Computed values

| formula | space group | method | 400–700 nm absorption cross section per volume of a sphere in water in the small-particle limit [μm²/μm³] | 700–1350 nm absorption cross section per volume of a sphere in water in the small-particle limit [μm²/μm³] |
|---|---|---|---|---|
| MgPd6Al8 | R-3, No. 148 | r²SCAN | 23 | 7.9 |